tetragonal MgZnSe2 [#115], tantalum replacing zinc, atomically ordered alloy by G₀W₀@r2SCAN + r2SCAN+rVV10 relaxation energies (remark: spin-orbit coupling matters here, and is left out; less sure for a partly filled d or f shell; an unsure finite-size correction; the host's gap may be too narrow; not converged with the cell's size; not checked against measurements) → (+2/+3) level relative to the valence band maximum 0.94 eV
rhombohedral LaAlO3 [R-3c], N on O's site next to Si on Al's site, in its lowest form at each charge by DD-r2SCAN (remark: not checked against measurements) → (0/+1) level relative to the valence band maximum 2.28 eV